Computed values

| Compound | System | Theory | Remark | Dissociation energy at 0 K [eV] |
|---|---|---|---|---|
| gas-phase release of a singly charged hydrogen cation from SnH3(NiPr2)⁺ to form SnH2(NiPr2) | - | ωB97M-V//ωB97X-D3(BJ) | not checked against measurements | 9.34 |
| gas-phase elimination of the NH2⁻ anion from AlH2(NH2)⁻ to leave AlH2 | - | ωB97M-V//ωB97X-D3(BJ) | not checked against measurements; the ion is at best metastable | 3.78 |
| gas-phase dissociation SnCl4(thf)⁺ (in loosely held pieces) → SnCl4⁺ + THF | thf: tetrahydrofuran | ωB97M-V//ωB97X-D3(BJ) | not checked against measurements | 2.39 |
| gas-phase dissociation Pd(OAc)2⁻ → Pd(OAc)⁻ (rearranged) + OAc | - | ωB97M-V//ωB97X-D3(BJ) | not checked against measurements | 4.20 |
| unimolecular decomposition FeCl2(CO)2⁻ → Cl + FeCl(CO)2⁻ in vacuum | - | ωB97M-V//ωB97X-D3(BJ) | not checked against measurements; spin-contaminated | 4.02 |
| unimolecular decomposition IrF3⁻ → F + IrF2⁻ in vacuum | - | ωB97M-V//ωB97X-D3(BJ) | not checked against measurements; a ground state's spin is unsure | 3.43 |
| gas-phase elimination of the O2CH⁻ anion from HfCl3(O2CH)⁻ to leave HfCl3 | - | ωB97M-V//ωB97X-D3(BJ) | not checked against measurements | 3.22 |
| gas-phase dissociation AlCpH2⁻ (rearranged) → AlCpH⁻ (rearranged) + H | - | ωB97M-V//ωB97X-D3(BJ) | not checked against measurements; the ion is at best metastable | 2.19 |
| gas-phase dissociation of the loosely bound CH2BrI⁻ complex into CHBrI⁻ and H | - | ωB97M-V//ωB97X-D3(BJ) | not checked against measurements | 3.44 |
| the gas-phase dissociation BMe2(OAc)⁺ → BMe(OAc)⁺ + CH3 | - | ωB97M-V//ωB97X-D3(BJ) | not checked against measurements | 0.49 |
| gas-phase dissociation MoO2(acac)⁻ → MoO2⁻ + acac | acac: acetylacetonato | ωB97M-V//ωB97X-D3(BJ) | not checked against measurements; a ground state's spin is unsure | 4.44 |
| the gas-phase dissociation iBu⁻ → C3H6 + CH3⁻ | parent molecule: isobutyl radical | ωB97M-V//ωB97X-D3(BJ) | not checked against measurements | 0.93 |
| anion dissociation (SnH2(AsH3)⁻ → SnH(AsH3) + H⁻, gas phase) | - | ωB97M-V//ωB97X-D3(BJ) | not checked against measurements | 2.72 |
| gas-phase elimination of the SH⁻ anion from MoF5(SH)⁻ to leave MoF5 | - | ωB97M-V//ωB97X-D3(BJ) | not checked against measurements; far from the other functionals | 3.07 |
| gas-phase elimination of the OH⁻ anion from HfCl3(OH)⁻ to leave HfCl3 | - | ωB97M-V//ωB97X-D3(BJ) | not checked against measurements | 4.74 |
| the gas-phase dissociation IrCp(CO)(PF3)⁻ → IrCp(CO) + PF3⁻ | - | ωB97M-V//ωB97X-D3(BJ) | not checked against measurements; a ground state's spin is unsure | 3.60 |
| gas-phase fragmentation [Ni(O)H]⁺ (rearranged structure) → [NiO]⁺ + H | - | ωB97M-V//ωB97X-D3(BJ) | not checked against measurements | 4.91 |
| gas-phase dissociation GaMe2(SiMe3)⁻ → GaMe(SiMe3)⁻ + CH3 | - | ωB97M-V//ωB97X-D3(BJ) | not checked against measurements | 2.18 |
| the gas-phase dissociation SiCl2(OiPr)⁺ → SiCl(OiPr) + Cl⁺ | - | ωB97M-V//ωB97X-D3(BJ) | not checked against measurements | 8.61 |
| the gas-phase dissociation ZrCl3(OPh)⁺ → ZrCl3⁺ + OPh | - | ωB97M-V//ωB97X-D3(BJ) | not checked against measurements | 3.61 |
| the gas-phase dissociation SiF3(NH3)⁻ (in loosely held pieces) → SiF2(NH3) + F⁻ | - | ωB97M-V//ωB97X-D3(BJ) | not checked against measurements | 3.15 |
| gas-phase dissociation MoCl(NMe2)⁻ → MoCl⁻ + NMe2 | - | ωB97M-V//ωB97X-D3(BJ) | not checked against measurements; a ground state's spin is unsure | 2.87 |
| gas-phase dissociation Ga(acac)3⁻ → Ga(acac)2⁻ (rearranged) + acac | acac: acetylacetonato | ωB97M-V//ωB97X-D3(BJ) | not checked against measurements | 2.40 |
| gas-phase dissociation BHMe⁻ → BH⁻ + CH3 | - | ωB97M-V//ωB97X-D3(BJ) | not checked against measurements | 3.47 |